DFT results

When Ti₅NaSe₈ (C2/m) is calculated with HSE, the density of states within about 0.4 eV of the Fermi level is 0.393 states/eV per atom.